DFT results

[DFT (PBEsol)] PtPd₂Ni₄(112̄0) slab [R3m, no. 160], thickness t = 5.3 Å: vacuum work function = 4.87 eV
[r²SCAN+SOC] Ti₅Rh₄Pt(110) slab [P4/mmm, no. 123], thickness t = 8.2 Å: vacuum work function = 4.32 eV
[HSE06 hybrid DFT] Ti₂In₃(110) slab [P4/m, no. 83], thickness t = 9.5 Å: vacuum work function = 4.16 eV
[BEEF-vdW] Ag₄Zn₂Ga₅(001) slab [C2/m, no. 12], thickness t = 6.3 Å: vacuum work function = 4.49 eV
[vdW-DF2] layered LiRhO2 [R-3m], (11-20) surface, 9.1 Å film: vacuum work function = 4.65 eV
[r²SCAN-L] Co2Si3, (0001) film, about 9 Å thick, with Ge for the outermost Si: vacuum work function = 4.76 eV
[DFT (PBEsol)] SrAu₅Ga(100) slab [I4̄m2, no. 119], thickness t = 7.1 Å: vacuum work function = 4.52 eV
[DFT (PBEsol)] Ba₄PBiO(100) slab [I4mm, no. 107], thickness t = 12.8 Å: vacuum work function = 2.51 eV
[DFT (PBEsol)] TiNbGe [I4/mmm], (100) surface, 11.2 Å film: vacuum work function = 4.07 eV
[r²SCAN+SOC] La2AgF8 [C2/m], (010) surface, 16.9 Å film: vacuum work function = 6.18 eV
[DFT (PBEsol)] BaLaPd2Ga2, (11-20) film, about 9 Å thick, with Pb for the outermost Ga: vacuum work function = 3.53 eV
[DFT (PBEsol)] Ti₂Te₃(001) slab [C2/m, no. 12], thickness t = 17.3 Å: vacuum work function = 4.25 eV
[HSE06 hybrid DFT] Ir3PtGa4 [P4/mmm], (110) surface, 8.2 Å film: vacuum work function = 5.01 eV
[mBEEF] SrCuZnGe2, (100) film, about 9 Å thick (on the ordered crystal's own axes), with In for the outermost Zn: vacuum work function = 3.94 eV
[r2SCAN meta-GGA] MnP-type platinum monosilicide(001) slab, thickness t = 11.8 Å: vacuum work function = 4.84 eV [expt.: PtSi (Pnma): work function 5.4 eV (300 K)]
[r²SCAN-L] Y₃CuAl₃Ge₂(101̄0) slab [P6̄2m, no. 189], thickness t = 18.1 Å: vacuum work function = 2.92 eV
[DFT (PBEsol)] RuPt5 [P4/mmm], (101) surface, 8.0 Å film: vacuum work function = 5.43 eV
[HSE06 hybrid DFT] Ru2PtNiAl4 [P4/mmm], (110) surface, 6.4 Å film: vacuum work function = 4.83 eV
[HSE06 hybrid DFT] Ti₃InS₆(112̄0) slab [R3̄, no. 148], thickness t = 8.7 Å (remark: doubtful): vacuum work function = 4.95 eV
[DFT (PBEsol)] Ta2Pt4Ni3, (001) film, about 8 Å thick (on the ordered crystal's own axes), with Cu for the outermost Ni: vacuum work function = 5.01 eV
[r2SCAN meta-GGA] Hf4TiSSe9, neutral Hf vacancy (site 1 of 4) in a sheet, 30-atom cell (remark: doubtful): vacuum work function = 6.06 eV
[DFT (PBEsol)] Ta₄MoCr(110) slab [P4/mmm, no. 123], thickness t = 11.2 Å: vacuum work function = 4.72 eV
[HSE06 hybrid DFT] CaScSe₂, slab model of the (100) surface, approx. thickness: 8 Å, orientation: {110} (parent cubic basis) (remark: doubtful: this k-mesh is coarse for a metal): vacuum work function = 2.69 eV
[HSE06 hybrid DFT] SiBiTe₃, Sn-on-Bi substitution in a sheet, substituted fraction x = 1/6 (remark: doubtful): vacuum work function = 5.13 eV
[DFT (PBEsol)] VMo₂C₂(112̄0) slab [R3̄m, no. 166], thickness t = 10.3 Å: vacuum work function = 4.22 eV
[HSE06 hybrid DFT] YPt₂Sn, slab model of the (101̄0) surface, ≈12 Å thick, Pt → Pd substitution at the outermost Pt sites: vacuum work function = 3.44 eV
[DFT (PBEsol)] Mg₄La₂IrRh(010) slab [Amm2, no. 38], thickness t = 10.4 Å: vacuum work function = 3.23 eV
[DFT (PBEsol)] NiAu₄Ag(110) slab [P4/mmm, no. 123], thickness t = 8.1 Å: vacuum work function = 5.10 eV
[WC] Pd5Au4Bi [P4/mmm], (110) surface, 7.1 Å film (remark: doubtful: the cells may differ in a second way, such as a distortion that only some of them made, so their differences needn't come from the stated change): vacuum work function = 5.10 eV
[r²SCAN+rVV10] CaY2Zn2 [P4/mbm], (101) surface, 11.8 Å film: vacuum work function = 3.13 eV
[DFT-LDA] V₃Mo₂Rh(110) slab [P4/mmm, no. 123], thickness t = 6.4 Å: vacuum work function = 4.58 eV
[HSE06 hybrid DFT] Nb₄AlC₂As(112̄0) slab [P6̄m2, no. 187], thickness t = 4.8 Å: vacuum work function = 3.87 eV